Calculated properties

PBE gives Pt2CuAl6 (No. 139) ((001) in-plane biaxial strain of +1.5%) a relative change in the (001) interplanar spacing of -1.585 %.
PBEsol gives rutile NiF2 ((001) in-plane biaxial strain of -1.6%) a relative change in the (001) interplanar spacing of 1.503 %.
PBEsol predicts that Cu3In2GaSe6 (No. 115) ((001) in-plane biaxial strain of +1%) has a relative change in the (001) interplanar spacing of -1.309 %.
r2SCAN gives Sr2AlTaO6 (No. 123) ((001) in-plane biaxial strain of +1.5%) a relative change in the (001) interplanar spacing of -1.004 %.
PBEsol predicts that FeCoO2 (No. 123) ((001) in-plane biaxial strain of -1.5%) (remark: not the ground state) has a relative change in the (001) interplanar spacing of 1.733 %.
PBE gives InBAs2 (No. 115) ((001) in-plane biaxial strain of +3%) a relative change in the (001) interplanar spacing of -2.157 %.
PBE gives Cs2LiLaCl6 (P4/mmm) (-2% biaxial strain in the (001) plane) a relative change in the (001) interplanar spacing of 0.974 %.
PBEsol gives LiBGeO4 (No. 82) ((001) in-plane biaxial strain of +2.4%) a relative change in the (001) interplanar spacing of -2.306 %.
PBEsol predicts that YBaCuFeO5 (No. 99) ((001) in-plane biaxial strain of -1.2%) has a relative change in the (001) interplanar spacing of 1.515 %.
PBEsol predicts that Mg4SSeTe2 (No. 111) ((001) in-plane biaxial strain of +0.5%) has a relative change in the (001) interplanar spacing of -0.758 %.
PBEsol gives Zr2GeSiO8 (No. 82) ((001) in-plane biaxial strain of -2%) a relative change in the (001) interplanar spacing of 1.874 %.
PBE predicts that tetragonal ZrO2 ((001) in-plane biaxial strain of -3%) has a relative change in the (001) interplanar spacing of 1.571 %.